At the DFT-LDA level, In₉RbCs₂ (I4̄m2) (remark: doubtful: it includes the strain energy of another functional's geometry) shows an energy of mixing from CsIn3 and RbIn3 in the I-4m2 structure of -2.285 meV/atom. At the GGA-PBEsol level, In₉Rb₂Cs (I4̄m2) shows an energy of mixing from CsIn3 and RbIn3 in the I-4m2 structure of 3.659 meV/atom.